DFT results

r2SCAN+U gives rhombohedral MgCaO2 (No. 166) a bulk modulus K of 136 GPa.